Simulation summary

| Crystal | Case | Method | Remark | Result |
|---|---|---|---|---|
| aqueous cleavage of the Si-Sb bond of SiH2(OH)-SbH2 (a cluster model of antimony-doped silicon) by HF with H3O⁺ | microsolvated by 3 additional H2O, c(preassociated etchant) = 1 mol/L, associative path | PBE0-D3(BJ)/SMD//B3LYP-D4 | this method missed its lab check; the change with temperature is unreliable | log10 of the Eyring rate per bond in s⁻¹ (80 °C, 1 mol/L of preassociated etchant) -0.3 |
| the reaction Ni(CH2CHCH2)(Cp)* + H* → Ni(CH2CHCH2)* + CpH* on Al-terminated NiAl(100) | - | r2SCAN+rVV10//rev-vdW-DF2 | the same calculation in rev-vdW-DF2 missed its lab check; only an estimate, as no saddle converged | activation barrier from the separately adsorbed reactants 0.97 eV |
| BAs (space group F-43m) doped with Cd to 1.1×10²¹ cm⁻³ (3.12% substitution of B) | neutral dopants arranged periodically, fixed undoped r2SCAN cell, without spin-orbit interaction | LAK on r2SCAN geometries | not checked against measurements; its carriers are neither clearly free nor bound; the valence band edge is ill-defined | theoretical mean energy of the impurity band in the gap (above the valence band edge) 0.11 eV; theoretical bottom of the impurity band in the gap (above the valence band edge) -0.11 eV; theoretical top of the impurity band in the gap (above the valence band edge) 0.42 eV; filling of the impurity band in the gap 63 %; share on Cd of the impurity band in the gap 13 %; share on Cd's neighbors of the impurity band in the gap 27 % |
| Si2Cl6 adsorbed on amorphous HfO2 with 6.7 F per nm² | molecularly adsorbed at 0.84 per nm² | r2SCAN+rVV10 | one small patch, and a learned potential made the glass; the surface is metastable, as it has a lower form; at best metastable, as a reacted form is lower in r2SCAN+rVV10 | net Bader charge on the adsorbate 0.07 e; vacuum level shift on adsorption -0.52 eV |